First-principles data

We ran r²SCAN+D3 on lithium amide (I$\bar{4}$) and found that its total magnetic moment per atom is 0.00 Bohr magnetons per atom.

When Na$_3$LiTi$_2$O$_6$ (P1) is calculated with HSE06, the total magnetic moment per atom is 0.00 Bohr magnetons per atom.

When Dy2Hg2Sn (P4/mbm) is calculated with r2SCAN (remark: 4f moments left out), the total magnetic moment per atom is 0.00 Bohr magnetons per atom.

We ran PBEsol on Ca$_2$ThS$_3$ (P$\bar{3}$m1) and found that its total magnetic moment per atom is 0.00 Bohr magnetons per atom.

We ran optB86b-vdW on TlBiS2 (P-6m2) and found that its total magnetic moment per atom is 0.00 Bohr magnetons per atom.

When Hf$_2$BCl$_2$ (P$\bar{3}$m1) is calculated with r²SCAN+rVV10, the total magnetic moment per atom is 0.00 Bohr magnetons per atom.

We ran r²SCAN+rVV10 on CsAgCl$_2$ (P4/nmm) and found that its total magnetic moment per atom is 0.00 Bohr magnetons per atom.

We ran r2SCAN on Ni$_4$Ga$_5$ (C2/m) and found that its total magnetic moment per atom is 0.00 Bohr magnetons per atom.

When ScAl$_3$O$_6$ (Cm) is calculated with r2SCAN, the total magnetic moment per atom is 0.00 Bohr magnetons per atom.

When LaLuCuSbTe$_2$ (Cmcm) is calculated with r²SCAN+rVV10, the total magnetic moment per atom is 0.00 Bohr magnetons per atom.

We ran r2SCAN on Rb$_2$LiNbO$_4$ (Cmc2$_1$) and found that its total magnetic moment per atom is 0.00 Bohr magnetons per atom.

When KNaSO$_4$ (P3) is calculated with r2SCAN, the total magnetic moment per atom is 0.00 Bohr magnetons per atom.